Calculations on GaAuBrI₃ (P1) with HSE06+D3(BJ) yield a theoretical direct gap Eg,dir of 2.981 eV and a reciprocal of the direction-averaged inverse hole effective mass of 0.677 m0. With HISS, we obtain for a nanosheet of MoW₃S₄Te₄ (Cm) (N = 2 layers) a theoretical direct gap Eg,dir of 1.783 eV. With GGA-PBEsol, we obtain for SrAu2SnSe4 (I222) a theoretical direct gap Eg,dir of 0.420 eV. Calculations on Mg₅CaP₄(112̄0) surface (P3̄m1) (8.4 Å thick film) with HSE06 yield a theoretical direct gap Eg,dir of 1.976 eV. With TPSS, we obtain for a nanosheet of MoWSTe₃ (P2₁/m) (N = 2 layers) a theoretical direct gap Eg,dir of 1.154 eV. With GGA-PBEsol, we obtain for the (11-20) surface of Li4SrBi2 (R-3m) (4.8 Å film) a theoretical direct gap Eg,dir of 0.675 eV. With HSE06, we obtain for ZnCdO₂(100) surface (Pna2₁) (8.8 Å thick film) a theoretical direct gap Eg,dir of 1.878 eV. In the lab, bulk PbCl2 (orthorhombic, Pnma) shows a band gap of 4.86 eV (5 K, from n=1 and n=2 excitons, assumed hydrogenic, exciton series). With r²SCAN, we obtain for cotunnite lead chloride(001) surface (Pnma) (10.0 Å thick film) a theoretical direct gap Eg,dir of 3.251 eV.